Simulation summary

DFT-r2SCAN run on RaNb5O8 (P4/m) finished: volume = 13.1 Å³ per atom
r2SCAN+rVV10 run on CaLa₄As₅ (No. 71) finished: mean net atomic charge of Ca from Bader analysis = 1.45 e, mean net atomic charge of La from Bader analysis = 1.66 e, mean net atomic charge of As from Bader analysis = -1.62 e
DFT-r2SCAN run on Y₂Ga₃ (No. 63) finished: volume = 22.1 Å³ per atom
DFT-r2SCAN run on Ti₂Ni₂GeSb (No. 122) finished: volume = 16.0 Å³ per atom